Computed values

Ta2NbWO8 in P-1 by LDA (remark: doubtful: it includes the strain energy of another functional's geometry) → Nb3WO8–Ta3WO8 mixing energy (C2/m endmembers as reference) -6.563 meV atom⁻¹
ScInN2 in R-3m by HSEsol → calculated E_gap 3.01 eV
TaSnSe4 in P2/m, sheet, 2 layers by r2SCAN → vacuum work function 5.42 eV
NbV3S4Se4, sheet by PBE (remark: doubtful) → magnetic moment per atom 0.25 μB/atom
GaAlO3 in R3m, #160 by PBEsol → V/N 9.6 A^3/atom
TiN in I4/mmm, neutral Ti vacancy, under +3.6% of biaxial strain in the (001) plane, 32-atom cell by rSCAN → DOS within ~0.4 eV of EF 0.444 states/eV per atom
GeSi4C in P3m1, #156, neutral silicon-on-carbon antisite, supercell of 24 atoms by PBEsol → average outward displacement of the defect's nearest neighbors 0.276 Å, maximum host-atom displacement Δr_max 0.323 Å
AlSc2N3(001) slab in I4/mmm, #139, slab thickness = 6.5 Å by PBE → γ_surf 0.91 J/m²
Nb2WMoS8 in Pmm2, #25 by GFN1-xTB (tight binding) → DOS within ~0.4 eV of EF 0.644 states/eV per atom
Sn3Si2GeO12 in P2, #3 by r2SCAN (remark: doubtful: the cell and its end members may not have kept one structure) → SnSiO4–SnGeO4 mixing energy (P2 endmembers as reference) 2.744 meV atom⁻¹
beta-Ga2O3(100) slab, slab thickness = 17.9 Å by PBEsol → calculated E_gap 2.21 eV; vs observed: bulk Ga2O3 (β, C2/m): optical gap = 4.7 eV (single crystal, (100) face, UV transmission)
Li3Ag in Fm-3m, neutral Ag vacancy, 32-atom cell, Ag-rich by PET-OMAD-S (machine-learned potential) → E_form 0.79 eV
Ge2CO2 in I-4m2, #119, free-standing 2D crystal, 5-layer by PBEsol+D3(BJ) → electron band mass 0.28 mₑ
Pa in Fm-3m, Hf substituting for Pa, 1 in 27 by r2SCAN → a-axis length 4.644 Å, average bond length at the dopant site (12 nearest neighbors) 3.264 Å, ΔV_atom/V_atom -0.444 %
V3Al in Pm-3n, Pb substituting for Al, 1 in 8 by PBEsol → substitution energy 1.18 eV
Y2Ni2BiSb in R3m, (11-20) surface, 4.5 Å film by LDA → calculated E_gap 0.48 eV
InGa3Te2Se2 in P3m1, #156 by PET-OMat-S+D3(BJ) (machine-learned potential) → B0 29 GPa
InAlPAs(11-20) slab in R3m, #160, slab thickness = 12.2 Å by HSE06@PBE → electron affinity χ 3.84 eV
NaHg2(10-10) slab in P6/mmm, #191, slab thickness = 4.5 Å by r2SCAN (remark: doubtful) → DOS within ~0.2 eV of EF 0.284 states/eV per atom
coloradoite (HgTe), (110) surface, slab thickness = 11.5 Å by HSE06 → VBM depth below vacuum 5.29 eV; vs observed: HgTe (F-43m): ionisation energy = 5.5 eV (photoelectric threshold)
ThOSe(100) slab in P4/nmm, #129, slab thickness = 8.0 Å by LDA → VBM depth below vacuum 4.89 eV
orthorhombic CrB by PET-OMat-S (machine-learned potential) → E_f -0.53 eV atom⁻¹; vs observed: formation enthalpy = -75.3 kJ/mol, or -0.39 eV/atom (298.15 K)
MgZnO2 in R-3m, neutral Li interstitial, 28-atom cell, from the pure elements by MACE-MPA-0+D3(BJ) (machine-learned potential) → E_form 1.48 eV
zincblende GaN(110) slab, slab thickness = 4.8 Å by PW91 → electron affinity χ 4.40 eV; vs observed: GaN (wurtzite, P63mc): electron affinity = 4.1 eV (298 K)